Calculated properties

4H-silicon carbide (input structure in space group P63mc) was studied in DFT-PBEsol, where its energy per atom referenced to the Cm structure equals -268.7 meV per atom.
Within PET-OMat-S (machine-learned potential), zincblende Si0.5Ge0.5 is found to have an energy per atom referenced to the Cm structure of 6.79 meV per atom.
ordered Si0.5Sn0.5 in #194 was studied in GFN1-xTB (tight binding), where its energy per atom referenced to the Cm structure equals 218.9 meV per atom.
MgZnO2 in R-3m was studied in DFT (LDA), where its energy per atom referenced to the Cm structure equals -8.25 meV per atom.
GeC in P-6m2 was studied in r2SCAN+rVV10 (remark: doubtful: it includes the strain energy of another functional's geometry), where its energy per atom referenced to the Cm structure equals 919.5 meV per atom.